hexagonal PdPtAg₇ (P6̄, no. 174); LDA (remark: doubtful: it includes the strain energy of another functional's geometry); formation energy referenced to the P6̄2m phases of Pd₂Ag₇ and Pt₂Ag₇ -0.640 meV atom⁻¹